Computed values

When monoclinic GeV₂Se₅ in P2₁/m, no. 11 is calculated with r2SCAN+rVV10, the cell volume per atom is 22.3 Å³/atom. When monoclinic Ga₂Fe₂Te₅ in C2, no. 5 is calculated with r2SCAN+rVV10, the cell volume per atom is 29.5 Å³/atom. When AgAsS in Pnma is calculated with r2SCAN+rVV10, the cell volume per atom is 23.0 Å³/atom. We ran r2SCAN meta-GGA on monoclinic CaBa₄Ge in Cm, no. 8 and found that its cell volume per atom is 49.5 Å³/atom. We ran r2SCAN+rVV10 on NiBTe3 in P-3 (no spin) and found that its cell volume per atom is 22.4 Å³/atom. We ran r2SCAN+rVV10 on AlSnAsO4 in Pmc21 and found that its cell volume per atom is 13.1 Å³/atom. When trigonal Sc₂Cr₃O₁₂ (scandium(III) chromate) in P-3, no. 147 is calculated with r2SCAN meta-GGA, the cell volume per atom is 10.1 Å³/atom. We ran r2SCAN meta-GGA on triclinic TiSrO in P-1, no. 2 and found that its cell volume per atom is 17.4 Å³/atom.